Compound & Case & Functional & Remark & Result \\
\hline
amorphous multicomponent oxide with In, Ga and Zn cations in a mole ratio of 3:2:1 & O atom (of a hydroxyl; neighbours Zn at 2.01 Å (which has 4 O), Ga at 2.03 Å (5 O), Zn at 2.12 Å (4 O); H at 0.992 Å; 0.99 Å from the defect) at interstitial H (charge +1; as a hydroxyl; nearest metals Ga at 2.4 Å, Zn at 2.4 Å, Zn at 2.6 Å, In at 2.6 Å and In at 2.7 Å) & r2SCAN & such values missed their lab check; a learned potential made the glass & ¹⁷O quadrupolar coupling constant C_Q -4.52 MHz; quadrupolar asymmetry 0.78 \\
amorphous multicomponent oxide with In, Ga and Zn cations in a mole ratio of 2:3:1 & O atom (bonded to 1 In, 2 Ga and 1 Zn; 2.55 Å from the defect) at interstitial H (charge -1; as H on metal; nearest metals In at 2.0 Å, In at 2.0 Å, Ga at 2.6 Å, Zn at 3.2 Å and In at 3.3 Å) & r2SCAN & such values missed their lab check; a learned potential made the glass; usually not the lowest form at this charge & ¹⁷O quadrupolar coupling constant C_Q 3.45 MHz; quadrupolar asymmetry 0.43 \\
non-crystalline In-Ga oxide of metal composition In:Ga = 1:1 & O atom (bonded to 3 In and 1 Ga; 2.71 Å from the defect) at an O vacancy holding one H (charge -1; as H on metal; the missing O was bonded to 1 In and 3 Ga; nearest metals In at 1.5 Å, Ga at 1.7 Å, Ga at 2.1 Å, Ga at 2.7 Å and Ga at 3.0 Å) & LAK on r²SCAN geometries & such values missed their lab check; a learned potential made the glass; metals trap two of the electrons, and in HSE06 such forms are almost never as stable as charge +1; includes a lasting rearrangement of the glass & ¹⁷O quadrupolar coupling constant C_Q -1.36 MHz \\
non-crystalline In-Ga oxide of metal composition In:Ga = 3:1 & O atom (bonded to 3 In and 1 Ga; 3.37 Å from the defect) at an O vacancy holding one H (charge +1; as H on metal; the missing O was bonded to 3 In and 1 Ga; nearest metals Ga at 1.8 Å, In at 2.2 Å, In at 2.3 Å, In at 2.8 Å and Ga at 3.4 Å) & r2SCAN & such values missed their lab check; a learned potential made the glass & ¹⁷O quadrupolar coupling constant C_Q -3.22 MHz; quadrupolar asymmetry 0.77 \\
amorphous Ga-Zn oxide (Ga:Zn = 1:5) & O atom (neighbours Ga at 1.85 Å (which has 4 O), Zn at 1.97 Å (4 O), Zn at 2.01 Å (4 O), Zn at 2.03 Å (3 O); 3.35 Å from the defect) at an O vacancy (charge 0; the missing O was bonded to 4 Zn; nearest metals Zn at 1.5 Å, Zn at 1.7 Å, Zn at 2.4 Å, Zn at 2.9 Å and Zn at 3.0 Å) & LAK on r²SCAN geometries & such values missed their lab check; a learned potential made the glass; includes a lasting rearrangement of the glass & ¹⁷O quadrupolar coupling constant C_Q -1.61 MHz; quadrupolar asymmetry 0.76 \\
amorphous multicomponent oxide with In, Ga and Zn cations in a mole ratio of 1:4:1 & O atom (bonded to 1 In, 1 Ga and 1 Zn; 2.69 Å from the defect) at interstitial H (charge -1; as H on metal; nearest metals Ga at 1.8 Å, In at 1.9 Å, Ga at 2.8 Å, Ga at 3.0 Å and Zn at 3.2 Å) & LAK on r²SCAN geometries & such values missed their lab check; a learned potential made the glass; usually not the lowest form at this charge & ¹⁷O quadrupolar coupling constant C_Q 2.48 MHz \\
melt-quenched amorphous InGaZnO4 (quench rate 270 K/ps) & O atom (bonded to 2 In and 1 Ga; to 2 In, 1 Ga and 1 Zn without the defect; 3.22 Å from the defect) at an O vacancy with one H 4.6 Å away (charge +1; as H on metal; the missing O was bonded to 1 In and 3 Zn; the metals nearest to the vacant site are Zn at 1.9 Å, Zn at 2.3 Å, In at 2.6 Å, Zn at 2.9 Å and Ga at 3.2 Å) & LAK on r²SCAN geometries & such values missed their lab check; a learned potential made the glass; includes a lasting rearrangement of the glass & ¹⁷O quadrupolar coupling constant C_Q 2.29 MHz \\
non-crystalline In-Zn oxide of metal composition In:Zn = 1:2 & O atom (bonded to 4 Zn; 2.56 Å from the defect) at interstitial H (charge -1; as H on metal; nearest metals Zn at 1.6 Å, In at 2.2 Å, Zn at 2.4 Å, Zn at 3.1 Å and In at 3.3 Å) & r2SCAN & such values missed their lab check; a learned potential made the glass; usually not the lowest form at this charge & ¹⁷O quadrupolar coupling constant C_Q -2.00 MHz; quadrupolar asymmetry 0.73 \\
amorphous In-Ga oxide (In:Ga = 1:5) & O atom (bonded to 2 In and 1 Ga at 1.84 to 2.23 Å), defect-free, quenched sample 6 & r²SCAN with semicore states & such values missed their lab check; a learned potential made the glass & ¹⁷O quadrupolar coupling constant C_Q 6.10 MHz \\
non-crystalline In-Ga oxide of metal composition In:Ga = 2:1 & O atom (bonded to 3 In; 3.38 Å from the defect) at interstitial H (charge -1; as a hydroxyl; nearest metals Ga at 2.3 Å, In at 2.4 Å, In at 2.5 Å, In at 2.7 Å and In at 2.8 Å) & LAK on r²SCAN geometries & such values missed their lab check; a learned potential made the glass; it may ionize in a larger cell; metals trap two of the electrons, and in HSE06 such forms are almost never as stable as charge +1 & ¹⁷O quadrupolar coupling constant C_Q -3.49 MHz \\
amorphous multicomponent oxide with In, Ga and Zn cations in a mole ratio of 1:3:6 & O atom (bonded to 1 Ga and 3 Zn at 1.94 to 2.22 Å), defect-free, melt-quenched sample 5 & r²SCAN with semicore states & such values missed their lab check; a learned potential made the glass & ¹⁷O quadrupolar coupling constant C_Q 3.22 MHz \\
amorphous multicomponent oxide with In, Ga and Zn cations in a mole ratio of 2:1:3 & O atom (bonded to 2 In and 2 Zn; 3.08 Å from the defect) at an O vacancy holding one H (charge -1; as H on metal; the missing O was bonded to 2 In and 2 Zn; nearest metals Zn at 1.5 Å, In at 1.7 Å, Zn at 2.1 Å, In at 2.5 Å and In at 3.5 Å) & r2SCAN & such values missed their lab check; a learned potential made the glass; it may ionize in a larger cell; metals trap two of the electrons, and in HSE06 such forms are almost never as stable as charge +1; the sign means little, as η is near 1 & ¹⁷O quadrupolar coupling constant C_Q 2.37 MHz; quadrupolar asymmetry 0.92 \\
non-crystalline Ga-Zn oxide of metal composition Ga:Zn = 5:1 & O atom (bonded to 2 Ga and 1 Zn; 2.85 Å from the defect) at an O vacancy (charge +2; the missing O was bonded to 3 Ga; nearest metals Ga at 2.2 Å, Ga at 2.5 Å, Ga at 2.6 Å, Ga at 3.1 Å and Zn at 3.1 Å) & HSE06 on r²SCAN geometries & such values missed their lab check; a learned potential made the glass & ¹⁷O quadrupolar coupling constant C_Q 5.38 MHz \\
amorphous In-Zn oxide (In:Zn = 5:1) & O atom (bonded to 3 In; 3.28 Å from the defect) at an O vacancy (charge 0; the missing O was bonded to 4 In; nearest metals In at 1.9 Å, In at 1.9 Å, In at 2.3 Å, In at 2.4 Å and In at 3.8 Å) & r2SCAN & such values missed their lab check; a learned potential made the glass; it may ionize in a larger cell & ¹⁷O quadrupolar coupling constant C_Q 4.16 MHz; quadrupolar asymmetry 0.30 \\
amorphous In-Ga oxide (In:Ga = 1:2) & O atom (bonded to 3 Ga at 1.78 to 1.94 Å), defect-free, quenched sample 3 & LAK on r²SCAN geometries & such values missed their lab check; a learned potential made the glass & ¹⁷O quadrupolar coupling constant C_Q 4.78 MHz \\
non-crystalline Ga-Zn oxide of metal composition Ga:Zn = 2:1 & O atom (bonded to 2 Ga and 1 Zn; 3.05 Å from the defect) at an O vacancy (charge 0; the missing O was bonded to 3 Ga; nearest metals Ga at 1.4 Å, Ga at 1.6 Å, Ga at 2.0 Å, Zn at 3.4 Å and Ga at 3.5 Å) & LAK on r²SCAN geometries & such values missed their lab check; a learned potential made the glass & ¹⁷O quadrupolar coupling constant C_Q 5.11 MHz \\
amorphous In-Zn oxide (In:Zn = 2:1) & O atom (bonded to 3 In; 3.17 Å from the defect) at two interstitial H from a split H2 (charge 0; as one H on metal and a hydroxyl; the metals nearest to either H are Zn at 1.6 Å, Zn at 1.7 Å, In at 2.6 Å, Zn at 2.6 Å and In at 2.6 Å) & LAK on r²SCAN geometries & such values missed their lab check; a learned potential made the glass & ¹⁷O quadrupolar coupling constant C_Q 2.30 MHz \\
non-crystalline Ga-Zn oxide of metal composition Ga:Zn = 1:1 & O atom (bonded to 1 Ga and 2 Zn at 1.82 to 1.96 Å), defect-free, melt-quenched sample 4 & LAK on r²SCAN geometries & such values missed their lab check; a learned potential made the glass & ¹⁷O quadrupolar coupling constant C_Q 4.61 MHz \\
non-crystalline In-Zn oxide of metal composition In:Zn = 1:1 & O atom (bonded to 4 Zn; 2.66 Å from the defect) at an O vacancy holding one H (charge -1; as H on metal; the missing O was bonded to 1 In and 2 Zn; nearest metals Zn at 1.7 Å, In at 1.9 Å, Zn at 2.0 Å, Zn at 3.1 Å and Zn at 3.4 Å) & LAK on r²SCAN geometries & such values missed their lab check; a learned potential made the glass; it may ionize in a larger cell; metals trap two of the electrons, and in HSE06 such forms are almost never as stable as charge +1 & ¹⁷O quadrupolar coupling constant C_Q 2.37 MHz \\
amorphous multicomponent oxide with In, Ga and Zn cations in a mole ratio of 3:1:1 & O atom (bonded to 3 In at 2.00 to 2.07 Å), defect-free, melt-quenched sample 7 & LAK on r²SCAN geometries & such values missed their lab check; a learned potential made the glass & ¹⁷O quadrupolar coupling constant C_Q 4.71 MHz \\
amorphous In2O3 & O atom (neighbours In at 2.08 Å (which has 5 O), In at 2.16 Å (6 O), In at 2.20 Å (4 O), In at 2.24 Å (5 O); 2.52 Å from the defect) at interstitial H (charge -1; as H on metal; nearest metals In at 1.9 Å, In at 2.0 Å, In at 2.9 Å, In at 3.3 Å and In at 3.4 Å) & HSE06 on r²SCAN geometries & such values missed their lab check; a learned potential made the glass; the structure isn't a minimum in HSE06; usually not the lowest form at this charge & ¹⁷O quadrupolar coupling constant C_Q 1.66 MHz; quadrupolar asymmetry 0.49 \\
non-crystalline Ga-Zn oxide of metal composition Ga:Zn = 1:2 & O atom (bonded to 1 Ga and 3 Zn; 3.03 Å from the defect) at interstitial H (charge +1; as a hydroxyl; nearest metals Ga at 2.4 Å, Zn at 2.4 Å, Zn at 2.5 Å, Zn at 2.9 Å and Zn at 3.0 Å) & r2SCAN & such values missed their lab check; a learned potential made the glass; includes a lasting rearrangement of the glass; the sign means little, as η is near 1 & ¹⁷O quadrupolar coupling constant C_Q -2.44 MHz; quadrupolar asymmetry 0.94 \\
amorphous multicomponent oxide with In, Ga and Zn cations in a mole ratio of 1:1:2 & O atom (bonded to 2 Ga and 1 Zn; 2.76 Å from the defect) at an O vacancy holding one H (charge -1; as H on metal; the missing O was bonded to 1 Ga and 2 Zn; nearest metals Zn at 1.6 Å, Ga at 1.7 Å, Zn at 2.1 Å, Zn at 3.2 Å and Ga at 3.3 Å) & LAK on r²SCAN geometries & such values missed their lab check; a learned potential made the glass; it may ionize in a larger cell; metals trap two of the electrons, and in HSE06 such forms are almost never as stable as charge +1 & ¹⁷O quadrupolar coupling constant C_Q 4.10 MHz \\
amorphous multicomponent oxide with In, Ga and Zn cations in a mole ratio of 5:1:6 & O atom (bonded to 2 In and 2 Zn; 3.33 Å from the defect) (the lower in coupling of 2 such) at an O vacancy (charge +2; the missing O was bonded to 2 In and 2 Zn; nearest metals In at 2.2 Å, Zn at 2.5 Å, Zn at 2.5 Å, Zn at 2.9 Å and Zn at 3.2 Å) & HSE06 on r²SCAN geometries & such values missed their lab check; a learned potential made the glass; includes a lasting rearrangement of the glass & ¹⁷O quadrupolar coupling constant C_Q -2.54 MHz \\